Computed values

DFT (PBE) run on YB6 (yttrium hexaboride) (Pm-3m, no. 221) finished: cell volume per atom = 10 Å³ per atom
r2SCAN+rVV10 run on CsCl-type TiZn finished: cell volume per atom = 15 Å³ per atom
r2SCAN+rVV10 run on Sr(OH)F·H2O (Cm, no. 8) finished: cell volume per atom = 11 Å³ per atom
DFT (PBE) run on Y7Rh3 (P63mc, no. 186) finished: cell volume per atom = 26 Å³ per atom